Simulation summary

1. Ta4GeC2P [P-6m2]: PET-OMAD-S (machine-learned potential) ΔHf -0.71 eV atom⁻¹
2. InSnCu4 [F-43m]: optB88-vdW ΔHf 0.03 eV atom⁻¹
3. Ti2MoPd [P4/mmm]: N12 ΔHf -0.39 eV atom⁻¹
4. PtCd3 [C2/m]: N12 ΔHf -0.17 eV atom⁻¹